crystal & space group & case & method & remark & result \\
\hline
hexagonal GaLa$_3$MnS$_7$ & P6$_3$, no. 173 & - & LDA+U & not the ground state & largest spin moment on one atom 4.426 μB \\
Sr2V2O7 & - & (110) film, about 12 Å thick (on the ordered crystal's own axes), with Se for the outermost O & HISS & - & calculated band gap 3.57 eV \\
tetragonal IrNi$_4$Sc$_5$ & P4/mmm, no. 123 & - & vdW-DF2 & doubtful: it includes the strain energy of another functional's geometry & formation energy -0.69 eV/atom \\
monoclinic BGa$_4$In$_2$P$_7$ & Cm, no. 8 & neutral gallium-on-indium antisite (Ga$_{In}$) (site 1 of 2), 28-atom cell, from the pure elements & MACE-MPA-0 (machine-learned potential) & - & formation energy -0.42 eV \\
orthorhombic InTi$_2$ & Cmcm, no. 63 & magnesium incorporated on the indium sublattice (Mg$_{In}$), 1 in 12 & LDA & doubtful: it includes the strain energy of another functional's geometry & substitution energy 1.20 eV \\
Ba4InO & I41/a & (001) surface, 9.0 Å film & HSE06 & - & calculated band gap 0.00 eV \\
orthorhombic Na$_3$O$_4$Pu & Fmmm, no. 69 & cerium incorporated on the plutonium sublattice (Ce$_{Pu}$), 1 in 4 & PBEsol & - & lattice constant a 6.615 Å; lattice constant b 9.589 Å; lattice constant c 13.25 Å; mean distance from the doped site to its 2 nearest neighbours 2.084 Å; change in volume per atom 0.806 % \\
PuPt & Cmcm & (001) surface, 8.5 Å film & LDA & - & work function 3.66 eV \\
tetragonal CuNi$_2$W & P4/mmm, no. 123 & (110)-oriented surface, 7.5 Å film & r²SCAN & - & surface energy 2.64 J/m2 \\
trigonal CoFe$_4$ & P$\bar{3}$m1, no. 164 & nickel incorporated on the iron sublattice (Ni$_{Fe}$) (site 3 of 4), 12.5% Ni & r2SCAN+rVV10 & - & density of states within about 0.4 eV of the Fermi level 0.982 states/eV per atom; spin polarisation near the Fermi level -73.38 %; net spin moment of the cell 23.86 μB; largest spin moment on one atom 2.828 μB \\
BaCaHf2O6 & Imm2 & Cl substituting for O (site 2 of 3), 1 in 18 & r2SCAN+rVV10 & - & substitution energy 5.07 eV \\
monoclinic N$_6$RuTi$_3$Zr$_2$ & C2/m, no. 12 & carbon incorporated on the nitrogen sublattice (C$_{N}$) (site 1 of 2), 4.17% C & r²SCAN & doubtful: the cells may differ in a second way, such as a distortion that only some of them made, so their differences needn't come from the stated change & density of states within about 0.4 eV of the Fermi level 0.503 states/eV per atom \\
trigonal LaO$_6$PtSb & P312, no. 149 & - & MACE-MPA-0+D3(BJ) (machine-learned potential) & - & shear modulus (Hill average) 46.22 GPa; Young's modulus (Hill average) 124.3 GPa; elastic constant C11 216.4 GPa; elastic constant C12 119.4 GPa; elastic constant C13 100.0 GPa; elastic constant C33 157.2 GPa \\
cubic IrMgScZr & F$\bar{4}$3m, no. 216 & - & PBEsol & - & shear modulus (Hill average) 46.60 GPa; Young's modulus (Hill average) 124.4 GPa; elastic constant C11 177.6 GPa; elastic constant C12 99.62 GPa; elastic constant C44 52.47 GPa; Poisson's ratio (Hill average) 0.335 \\
tetragonal C$_2$CuK & P4$_2$/mmc, no. 131 & - & HSE06 & - & calculated widest gap near the Fermi level 3.133 eV; calculated gap between filled and empty levels 3.133 eV \\
orthorhombic CsAlCl$_4$ (cesium tetrachloroaluminate) & Pnma, no. 62 & neutral chlorine vacancy (V$_{Cl}$) (site 1 of 3), 24-atom cell & r2SCAN+D3(BJ)-ATM & - & net spin moment of the cell 1 μB; largest spin moment on one atom 0.219 μB \\